formula	method	remark	doping limit in cm⁻³ (log10)
GaAs, doped with 10^19.15 cm⁻³ Be, grown at 1000 °C with anion share 0.3	VASP (PBEsol with hybrid band edges)	in holes, at the solubility limit	20.03
10^20.3 cm⁻³ Ga-doped germanium grown at a temperature of 700 °C	HSE (25% exact exchange in Si, 33% in Ge) defect energies with mass action	in holes, at the solubility limit	20.56
Nb-doped WS2 (10^20.38 cm⁻³) grown at 1100 °C with an anion share of 0.75	HSE06 defect energies with mass action	in holes, at the solubility limit	20.63
Zn-doped GaAs (10^18.3 cm⁻³) grown at 800 °C with an anion share of 0.94	VASP (PBEsol with hybrid band edges)	in holes, at the solubility limit	19.93
P-doped ZnTe (10^17 cm⁻³) grown at 700 °C with an anion share of 0.1	VASP (PBEsol)	in holes, at the solubility limit	20.05
Na-doped SnSe (10^18.1 cm⁻³) grown at 300 °C with an anion share of 1	HSE (33% exact exchange) defect energies in mass action	in holes, at the solubility limit	18.76